DFT results

hybrid DFT (HSE06) predicts that the Li_i-Zn_Ga associate in ZB GaAs (most stable configuration of each charge state) has a minimum principal component of the elastic dipole tensor for q = 0 (positive = expansive) of 3.1 eV, an intermediate eigenvalue of the elastic dipole tensor in charge state 0 (positive for lattice expansion) of 3.1 eV and an elastic dipole tensor, max. principal value (q = 0, > 0 for expansion) of 3.3 eV.